HSE06 predicts that monoclinic CdZn$_2$O$_3$ [Cc] has an electron complexity factor (HSE06) of 1, a HSE06 electron effective mass along the lightest direction of 0.22 m_0, a HSE06 conduction-band effective mass in the heavy-mass direction of 0.22 m_0, an assured n-type complexity factor calculated with the HSE06 hybrid functional of 1, an assured DOS mass m$_d$* for electrons from HSE06 of 0.21 m_0 and a smallest HSE06 direct gap between the first and second conduction bands near the band edge (up to 5 eV) of 4.69 eV.
r2SCAN+U predicts that a neutral Mn-site vacancy in cubic potassium hexafluoromanganate(IV) [Fm$\bar{3}$m] has a vacancy-induced change in total magnetic moment of 7 μ_B.
band alignment (HSE06, as a correction to r2SCAN+rVV10) gives the orthorhombic CdVO$_3$Cl (010) surface [Pnma] (against: InP) (remark: about 0.3 eV less on a face of like energy) a conduction-band discontinuity ΔE$_C$ with respect to InP (HSE06 hybrid functional) of -0.27 eV and a barrier height min(Φ$_e$, Φ$_h$) from InP at the HSE06 level of -0.27 eV.
HSE06 predicts that triclinic ReAs$_4$ [P$\bar{1}$] has a calculated minimum vertical gap between the valence and conduction bands of 0.58 eV and a calculated E$_g$ (with SOC) of 0.18 eV.
r2SCAN+rVV10 gives cubic BiCd$_{24}$Be$_7$Se$_{32}$ [P$\bar{4}$3m] a V/N of 25.8 Å3/atom.
r2SCAN gives stannite Cu$_2$ZnSiTe$_4$ [I$\bar{4}$2m] a total magnetic moment per atom of 0.00 μB per atom.
r2SCAN predicts that the CsCl-type rhodium aluminide (211) surface has a specific surface energy of 2.29 J/m2.
r2SCAN+rVV10 gives monoclinic HgZn$_2$S$_3$ [Cc] a crystal density of 5.57 g/cc, a decomposition energy (negative if stable) of 21 meV/atom and an atomization energy per atom of 2.92 eV per atom.
HSE06 gives orthorhombic lanthanum rhodate [Cmcm] a calculated minimum vertical gap between the valence and conduction bands of 2.50 eV. Experiment gives LaRhO3 (perovskite, Pnma) a band gap of 1.6 eV (approximate value).
r2SCAN+D4 predicts that orthorhombic BiAlSe$_3$ [Ama2] has a ΔH$_f$ of -0.69 eV per atom.
HSE06, on the structure from r2SCAN, of the electrons alone, at long wavelengths gives orthorhombic Gd$_3$GaO$_6$ [Cmc2$_1$] a birefringence of 0.032 and an index of refraction of 1.951.
r2SCAN+rVV10 gives orthorhombic ZrOsH$_3$ [Cmcm] a crystal density of 10.62 g/cc, a decomposition energy (negative if stable) of 43 meV/atom, an atomization energy per atom of 4.71 eV per atom and a density of states at the Fermi level of 0.19 per eV per atom.
r2SCAN gives orthorhombic Er$_2$Au [Pnma] a minimum site-exchange energy of two unlike atoms of 2.66 eV.
r2SCAN gives Sc2AuGe [P21/m] a ΔH$_f$ of -0.86 eV per atom.
r2SCAN predicts that orthorhombic La$_4$N$_3$F [Cmmm] has a calculated bandgap energy of 0.00 eV.
r2SCAN predicts that orthorhombic Sc$_3$AgS [Pnma] has a total magnetic moment per atom of 0.00 μB per atom.
r2SCAN predicts that MgCdSn2P4 [I-4] has a B$_0$ of 64 GPa.
HSE06 predicts that tetragonal CuMg$_2$AlSe$_4$ [I$\bar{4}$] has a calculated bandgap energy of 2.70 eV.
r2SCAN gives orthorhombic Sc$_3$PS$_2$ [Immm] a shear elastic modulus of 67 GPa and a Young modulus of 164 GPa.
HSE06 gives Mg2Si2Sb3P [C2] a calculated bandgap energy of 1.38 eV.
r2SCAN+rVV10 predicts that the tetragonal AgCu$_2$SbTe$_4$ (102) surface [I$\bar{4}$2m] has a work function of 5.20 eV.
HSE06 gives Ba6PtTi5O18 [P3m1] a calculated bandgap energy of 3.54 eV.
r2SCAN+rVV10 gives a neutral Cd-site vacancy in cubic Mg$_3$CdTe$_4$ [P$\bar{4}$3m] a vacancy-induced change in total magnetic moment of 2 μ_B.
HSE06 predicts that orthorhombic Ca$_7$CuPt$_{24}$O$_{48}$ [Cmmm] has a calculated bandgap energy of 1.07 eV.
HSEsol predicts that triclinic Cd$_3$Zn$_8$SnTe$_{12}$ [P1] has a ΔH$_f$ of -0.49 eV per atom.
r2SCAN+U predicts that Sr4CoTaO8 [Cmmm] has a shear elastic modulus of 84 GPa and a Young modulus of 211 GPa.
derived from HSE06, and from the study of self-trapping (r2SCAN+rVV10, with the carrier's self-interaction removed), with any spin-orbit correction gives orthorhombic LiSi$_2$N$_3$ [Cmc2$_1$] a calculated conduction band minimum relative to the small hole polaron level, with any spin-orbit correction to E$_g$ of 5.27 eV.
r2SCAN gives tetragonal NaBiTe$_2$ [I4$_1$/amd] a V/N of 32.5 Å3/atom.
r2SCAN gives B2 PtAl [Pm-3m] a total magnetic moment per atom of 0.00 μB per atom.
r2SCAN+rVV10 predicts that FeIn31Te16S32 [Cm] has a V/N of 30.8 Å3/atom.
r2SCAN gives trigonal NaNb$_6$Se$_8$ [P$\bar{3}$] a total magnetic moment per atom of 0.00 μB per atom.
r2SCAN predicts that the orthorhombic AuP (112) surface [Imma] has an ionisation energy of 5.49 eV.